First-principles data

crystal  space group  case  expt.  method  remark  calculated E_gap [eV]
In2Al2PAs3  Cm, #8  -  -  HSE06  -  1.46
BaPdSiGe2  Fmm2  -  -  HSE12+SOC  -  0.00
CoPt3Si8  Cmmm, #65  -  -  SOGGA  -  0.00
Cu2CdGeS2Se2  Fmm2, #42  -  -  GW (G0W0 from HSE06)  -  1.10
Mg3Hf2ZrIr3Al3  Imm2  -  -  HSE06  -  1.50
Au2CdSiS4  Pmn21  on the lattice of Au2ZnSiS4  -  vdW-DF2  -  0.98
K2NaLiSSe  Pmm2  +1% biaxial strain in the (100) plane, other dimensions held  -  r²SCAN+D3(BJ)  -  3.16
vacancy-ordered double perovskite cesium hexabromostannate  -  -  -  LDA  -  1.26
zinc-blende cadmium selenide  F-43m, #216  +3% uniaxial strain along [110]  unstrained CdSe (sphalerite, F-43m): band gap = 1.7 eV (300 K, direct)  GLLB-SC  -  1.26
CuHg2AlS4  I-42m, #121  on the lattice of CuHg2AlSe4  -  HSE06  -  1.05
SrRuO4F  C2/m, #12  -  -  HISS  doubtful  2.18
In2PSb  R3m, #160  at 3 GPa  -  r²SCAN+SOC  -  0.00
Nb2Ta  C2/m, #12  +1% uniaxial strain along [100]  -  LDA  -  0.00
ZrAl2Ga  I4/mmm, #139  on the lattice of ZrAl2Si  -  r2SCAN  -  0.00
TaTi3CN  Cm  -  -  HSE06  -  0.00
In4NP2As  Pmm2  -  -  r2SCAN  -  0.00